We ran r²SCAN on mode I cleavage on (10-14) in CSi (space group #186) (4H polytype) (remark: this method missed its lab check; may depend on the slab's thickness; leaves out plastic flow and lattice trapping) and found that its minimum Griffith mode-I fracture toughness over crack-front directions is 1.76 MPa m^0.5 and its Griffith fracture toughness K_Ic (max. over crack front orientations) is 1.82 MPa m^0.5.

We ran r²SCAN on cleavage on the (110) plane of CaO (space group Fm-3m) (remark: this method missed its lab check; leaves out plastic flow and lattice trapping) and found that its minimum Griffith mode-I fracture toughness over crack-front directions is 0.72 MPa m^0.5 and its Griffith fracture toughness K_Ic (max. over crack front orientations) is 0.73 MPa m^0.5.

We ran r²SCAN on cleavage on the (10-10) plane of Ti2AlC (space group P63/mmc) (MAX-phase structure) (remark: this method missed its lab check; r2SCAN probably overstates the clean faces' magnetism; leaves out plastic flow and lattice trapping) and found that its minimum Griffith mode-I fracture toughness over crack-front directions is 1.12 MPa m^0.5 and its Griffith fracture toughness K_Ic (max. over crack front orientations) is 1.14 MPa m^0.5.